wurtzite GaN [P63mc], Mn on Ga's site next to Zn on Ga's site, charge 0, spin 3/2, about Cs symmetry, nucleus: Ga with 4 N at 1.94 to 1.95 Å, 3.22 Å from the atom with the most spin, mean of 2 alike
functional: r2SCAN on HSE06 geometries
nuclear quadrupole coupling constant (NQCC) of gallium-69: 4.45 MHz
local spin population from Voronoi analysis: 0.014 electrons